First-principles data

HSE06+D3 predicts that CI4 (I-42m) has a volume of 41 Å^3/atom.